First-principles data

crystal	symmetry	system	theory	remark	highest phonon wavenumber at q = 0 (without LO–TO splitting) [1/cm]
BiVZr	I4/mmm	lattice parameters set to ZrVSb values	SevenNet-l3i5 (machine-learned potential)	without LO-TO splitting	279
Pt4HfYGe2	P-6m2	-	PBEsol	without LO-TO splitting	203
Pd3Co	P4/mmm	-	HSE06	without LO-TO splitting	239
HfW2SiC4	P3m1	-	HSE12	without LO-TO splitting	799
W3Te4	P63/m	-	PET-OMat-S (machine-learned potential)	without LO-TO splitting	200
BiLaO2Se	P21/m	uniaxial [001] strain of -1.5%	PBEsol	without LO-TO splitting	441
Hg2SeTe	P3m1	-	Stillinger-Weber (force field)	without LO-TO splitting	208
Ti2PdSi2	Immm	-	r²SCAN	without LO-TO splitting	503
CoLuH6	R-3m	(0001) plane strained biaxially by +2.25%, remaining dimensions unchanged	PBEsol	without LO-TO splitting	1988
V2IrCu	P4/mmm	-	MACE-MPA-0 (machine-learned potential)	without LO-TO splitting	228
Ag2Cs3Br	P4/mmm	lattice parameters set to Cs3Ag2I values	SevenNet-l3i5 (machine-learned potential)	without LO-TO splitting	72
CaCu2Sn2	C2/m	-	PBEsol	without LO-TO splitting	222